compound  symmetry  functional  result
CoLaNiP$_2$  #119  DFT-r2SCAN  lanthanum 5d occupation number per atom 2.2; lanthanum 4f occupation number per atom 0.2; normalized first moment of the occupied La 4f projected density of states about E$_F$ -1.91 eV; cobalt 3d occupation number per atom 7.9; normalized first moment of the occupied Co 3d projected density of states about E$_F$ -2.54 eV; nickel 3d occupation number per atom 8.8
Se$_2$Ti$_3$  #139  r2SCAN+rVV10  titanium 3d occupation number per atom 2.9; normalized first moment of the occupied Ti 3d projected density of states about E$_F$ -1.62 eV; selenium 4p occupation number per atom 4.6; normalized first moment of the occupied Se 4p projected density of states about E$_F$ -4.28 eV